First-principles data

| Crystal | Symmetry | Method | Remark | Formation energy per atom [eV per atom] |
|---|---|---|---|---|
| TiSiO4 | P-3m1 | BLYP | doubtful: it includes the strain energy of another functional's geometry | -2.9 |
| orthorhombic TlFeRbF6 | Imma, No. 74 | PBE+U | - | -2.6 |
| orthorhombic NbFeO3F2 | Cmcm, No. 63 | PBE+U | - | -2.7 |
| monoclinic CrHfO4 | P2_1/c, No. 14 | PBE+U | - | -3.0 |
| ScGaAl4N6 | Cm | PET-MAD-S 1.6 (machine-learned potential) | - | -1.5 |
| CdBeSeTe | P3m1 | PBEsol | - | -0.5 |
| InBN2 | R3 | LDA | doubtful: it includes the strain energy of another functional's geometry | -0.4 |
| tetragonal VSrSb2 | I4/mmm, No. 139 | PBEsol | not the ground state | -0.4 |
| monoclinic ordered Pb3Cd0.5Zn0.5Se4 | P2/m, No. 10 | PET-OMAD-S (machine-learned potential) | - | -0.5 |
| monoclinic PdNiSi2 | P2_1/m, No. 11 | SevenNet-0 (machine-learned potential) | - | -0.5 |
| Hf2ZrTiN4 | P2/m | MACE-MPA-0 (machine-learned potential) | - | -1.8 |
| rhombohedral ordered InP0.5As0.25Sb0.25 | R3m, No. 160 | PBEsol+D3 | - | -0.1 |
| orthorhombic VHgMnO4 | Cmcm, No. 63 | PBE+U | - | -1.8 |
| rhombohedral ordered Mg0.4Cd0.4Hg0.2Te | R3m, No. 160 | PBEsol | - | -0.5 |
| tetragonal AuMnSb | P4/nmm, No. 129 | WC | doubtful: it includes the strain energy of another functional's geometry | 0.4 |
| B2 HgLa | - | r2SCAN | - | -0.6 |
| trigonal PbCdSeTe | P3m1, No. 156 | PBE | doubtful: it includes the strain energy of another functional's geometry | -0.4 |
| monoclinic Cu5Pt | C2/m, No. 12 | PBE | - | -0.1 |
| B2NP | P3m1 | LDA | doubtful: it includes the strain energy of another functional's geometry | -0.1 |
| hexagonal Pd10HfCa | P6/mmm, No. 191 | vdW-DF2 | doubtful: it includes the strain energy of another functional's geometry | -0.2 |
| tetragonal NiCoFe | I4mm, No. 107 | r2SCAN | doubtful: it includes the strain energy of another functional's geometry | 0.0 |
| monoclinic Ni5Nd2B4 | C2/m, No. 12 | PBE | - | -0.5 |
| rhombohedral Ge2BiSbS5 | R3m, No. 160 | optB88-vdW | - | -0.4 |
| rhombohedral TaBiC2 | R3m, No. 160 | PET-OMat-S+D3(BJ) (machine-learned potential) | - | 0.7 |
| rhombohedral ordered Ga0.5Al0.5P | R3m, No. 160 | BLYP | doubtful: it includes the strain energy of another functional's geometry | -0.7 |
| LuY | P-6m2 | SevenNet-l3i5 (machine-learned potential) | - | 0.0 |
| monoclinic Ag3LiCl4 | C2/m, No. 12 | PBE | - | -0.8 |
| cubic PdNa2I6 | Fm-3m, No. 225 | r2SCAN | - | -0.8 |
| BaAl2HfO6 | R32 | PBE | doubtful: it includes the strain energy of another functional's geometry | -2.9 |
| monoclinic ordered Hg0.5Zn0.5S | Cm, No. 8 | PBEsol+D3(BJ) | - | -0.6 |
| rhombohedral LuYO3 | R32, No. 155 | MACE-MPA-0+D3(BJ) (machine-learned potential) | - | -3.8 |
| hexagonal MoHfS4 | P-6m2, No. 187 | revTPSS | doubtful: it includes the strain energy of another functional's geometry | -1.1 |